Simulation summary

RbYSnCl6 (P312) by r2SCAN+rVV10 shifted to the HSE06 gap -> refractive index at long wavelengths 1.78, electronic permittivity 3.16, refractive index at 589 nm 1.83, birefringence at long wavelengths 0.055, birefringence at 589 nm 0.064, Abbe number 22